- orthorhombic GeS [Pnma]: DFT-PBE magnetic moment 0.00 μB per atom
- trigonal AgYSe2 [No. 164]: HSEsol magnetic moment 0.00 μB per atom
- hexagonal PtCo7 [No. 187]: DFT-PBE magnetic moment 1.50 μB per atom
- monoclinic CuNI [No. 12]: DFT-r2SCAN magnetic moment 0.00 μB per atom